First-principles data

InGaZnO₄ (R3m) doped with scandium to 7.7×10²⁰ atoms/cm³ (6.25% of the zinc sites), crystal with Ga and Zn in separate layers, periodic array of neutral dopants, at the undoped r2SCAN lattice, no spin-orbit coupling / TASK on r2SCAN geometries (remark: the same calculation in HSE06 missed its lab check) / theoretical change in the band gap (undoped host with as many electrons in jellium): -0.023 eV / rise of the absorption edge (undoped host with as many electrons in jellium): 0.906 eV / optical effective mass (undoped host with as many electrons in jellium): 0.399 m_e / unscreened plasma energy (undoped host with as many electrons in jellium): 1.63 eV
bare (1̄11) surface of monoclinic ZrO₂, surface Zr atom (bonded to 6 O, and to N of the adsorbate; 0.9 Å below the adsorbate-free surface's top heavy atom) beside intact adsorbed trisilylamine, coverage 0.75 per nm² / PBEsol ΔSCF on r2SCAN+rVV10 geometries (remark: its lab check passed, but had no case like this; its calibration, in a metal, may not carry over; at best metastable, as a reacted form is lower; less sure for a transition metal in a compound) / core-level Zr 3d5/2 binding energy (from the vacuum level of the adsorbate-free surface, calibrated to one measured line): 186.33 eV
4H-silicon carbide, complex of the hydrogen interstitial and vanadium at the silicon position, 4H polytype, charge -1, nearly C3v symmetry, local vibrational mode: the highest of 3, mainly a stretch of V-H / r²SCAN / isotope shift of the harmonic wavenumber (D in place of the defect's H): -504.6 cm-1 / harmonic H/D wavenumber ratio (D in place of the defect's H): 1.396
non-crystalline In-Ga oxide of metal composition In:Ga = 1:2, O atom (bonded to 3 Ga; 2.09 Å from the defect) at interstitial H (charge -1; as a hydroxyl; nearest metals Ga at 2.4 Å, In at 2.8 Å, Ga at 2.9 Å, Ga at 3.1 Å and Ga at 3.4 Å) / r²SCAN (remark: not checked against measurements; a learned potential made the glass; metals trap two of the electrons, and in HSE06 such forms are almost never as stable as charge +1; without the cell's charged background, about 0.2 eV higher per unit of positive charge; with the core hole its sign may differ) / initial-state O 1s binding-energy shift (relative to its element's mean in the defect-free film): 0.28 eV / initial-state O 1s binding-energy shift (relative to the same atom without the defect): 0.24 eV